Calculated properties

Sm₃SbO₃ in C2/m | DFT-r2SCAN | mean phonon frequency (Sm) 126 cm-1 | mean phonon frequency (Sb) 105 cm-1 | mean phonon frequency (O) 373 cm-1
Cu₂MnInS₄ in I-42m | DFT-r2SCAN | mean phonon frequency (Cu) 126 cm-1 | mean phonon frequency (Mn) 175 cm-1 | mean phonon frequency (In) 120 cm-1 | mean phonon frequency (S) 257 cm-1